Computed values

Y2BP7O22 (R3c, rhombohedral) by DFT (r2SCAN) → net magnetic moment μ 0.00 Bohr magnetons per atom
HBTeO4 (P1, triclinic), gap: HSE06 by the Bethe-Salpeter equation (on r2SCAN's bands) → Bethe-Salpeter binding energy Eb of the first singlet exciton 0.861 eV, singlet–triplet energy gap ΔEST 817.2 meV
NaGeAs (R3m, rhombohedral), temperature: 900 by scattering in proportion to the density of states in r2SCAN with spin-orbit coupling → S (undoped, T = 900 K, τ⁻¹ ∝ DOS) -154 μV/K
monoclinic GaAlO3 (C2/m, monoclinic) by DFT (r2SCAN) → electron density-of-states effective mass 0.35 m_0, smallest principal value of the conduction-band effective mass tensor 0.32 m_0, m*e along the heaviest axis 0.38 m_0, interband spacing to the next-higher band at the electron band edge 2.31 eV, valence-band DOS effective mass 4.74 m_0, mh* along the lightest direction 2.16 m_0